When fcc Rh(111) / ≈5 Å melt-quenched a-TaN / fcc Rh(111) (the lowest in energy of 3 small samples, listed from the bottom up, close-packed rows parallel, the two leads aligned) is calculated with r2SCAN (remark: a learned potential made the glass), the Bader charge of interlayer Ta, averaged over atoms is 2.03 e and the Bader charge of interlayer N, averaged over atoms is -1.59 e.
We ran r2SCAN on the MnP-type NiSi(010) / about 5 Å of melt-quenched TaN / MnP-type NiSi(010) junction (the lowest in energy of 3 small samples, listed from the bottom up, close-packed rows parallel) (remark: a learned potential made the glass; the film has reacted with the leads) and found that its Bader charge of interlayer Ta, averaged over atoms is 1.80 e and its Bader charge of interlayer N, averaged over atoms is -1.70 e.